[RPBE ΔSCF on r²SCAN+rVV10 geometries] clean Co(0001), surface Co atom (bonded to 9 Co, and to C of the adsorbate; 0.1 Å above the adsorbate-free surface's top heavy atom; one of 3 alike) beside reacted ZnMe2 (split into CH3Zn (on Co) and CH3 (on Co)), surface coverage 1.19 nm⁻² (remark: its lab check passed, but had no case like this; its calibration, in a metal, may not carry over; other products may be lower; about the mean of a spin-split line): core-level Co 2p3/2 binding energy (from the Fermi level, calibrated to one measured line) = 778.17 eV